First-principles data

amorphous InGaZnO$_{4}$ (a-InGaZnO$_{4}$), O atom (bonded to 2 In, 1 Ga and 1 Zn; 3.41 Å from the defect) at interstitial H (charge +1; as a hydroxyl; nearest metals Zn at 2.4 Å, Ga at 2.5 Å, In at 2.8 Å, In at 2.9 Å and Zn at 2.9 Å) / HSE06 on r2SCAN geometries (remark: such values missed their lab check; a learned potential made the glass; includes a lasting rearrangement of the glass) / quadrupole coupling C_Q of ¹⁷O 2.25 MHz